- bismuth zirconium titanium oxide (Bi₈Zr₃Ti₅O₂₈) [P1]: r²SCAN, on the structure from r²SCANh, of the electrons alone, at long wavelengths index of refraction computed with r²SCAN 2.399, birefringence calculated with r²SCAN 0.031
- Zr₆Ta₂Ir₅Ag₃Sn₆Ge₂ [I-43m]: r²SCAN, on the structure from HSEsol, of the electrons alone, at long wavelengths index of refraction computed with r²SCAN 4.224, birefringence calculated with r²SCAN 0.000
- AlGe₂As [Pmn2₁]: r²SCAN, on the structure from r²SCANh, of the electrons alone, at long wavelengths index of refraction computed with r²SCAN 3.459, birefringence calculated with r²SCAN 0.093
- Ge₂Si [P4₂/ncm]: r²SCAN, on the structure from r²SCANh, of the electrons alone, at long wavelengths index of refraction computed with r²SCAN 3.629, birefringence calculated with r²SCAN 0.134
- Rb₄LiSn₈TeBr₃Cl₁₆ [P1]: r²SCAN, on the structure from HSEsol, of the electrons alone, at long wavelengths index of refraction computed with r²SCAN 1.986, birefringence calculated with r²SCAN 0.368
- NaCuSn2Te2Se [P63mc]: r²SCAN, on the structure from HSEsol, of the electrons alone, at long wavelengths index of refraction computed with r²SCAN 3.876, birefringence calculated with r²SCAN 1.129